We ran SevenNet-l3i5+D3(BJ) (machine-learned potential) on ordered Al<sub>0.5</sub>Ga<sub>0.5</sub>Te (Cm, no. 8) and found that its E<sub>f</sub> is -0.32 eV atom⁻¹.